First-principles data

CaZnAs (010) [C2/m], 6.3 Å thick film by r2SCAN → electron affinity (EA) 3.16 eV
CdZn2S2Te (11-20) [P3m1], 6.1 Å thick film by PBEsol → electron affinity (EA) 3.83 eV
Rb4Au2O [C2/m], (010) surface, 10.8 Å film by HISS+SOC → electron affinity (EA) 1.71 eV
ordered W0.25Mo0.75SeTe [Cm], free-standing 2D crystal, 3L by HSE06+D3 (remark: doubtful) → electron affinity (EA) 5.23 eV
Gd2OS2 (010) [P21/c], 10.4 Å thick film by r2SCAN → electron affinity (EA) 3.45 eV
ordered Mg0.5Zn0.5O (100) [Pna21], 8.5 Å thick film by HSE06 → electron affinity (EA) 2.94 eV
MgPb3S4 (11-20) [R-3m], 8.1 Å thick film by HSE06 → electron affinity (EA) 2.80 eV
strontium metatantalate, (010)-oriented slab, ~8 Å thick, indexed on the ordered crystal's axes, outermost Ta replaced by Sb by r2SCAN → electron affinity (EA) 3.67 eV
MgBe2Zn2S5 (11-20) [R3m], 3.7 Å thick film by N12-SX → electron affinity (EA) 2.55 eV
Cd2ZnSeTe2 [I-4m2], (100) surface, 8.8 Å film by optB88-vdW → electron affinity (EA) 4.17 eV
β-cristobalite-type germanium dioxide (110) [I-42d], 9.0 Å thick film by SCAN → electron affinity (EA) 5.67 eV
BaAg2SiSe2Te2 (110) [Fmm2], 3.6 Å thick film by PBEsol → electron affinity (EA) 3.55 eV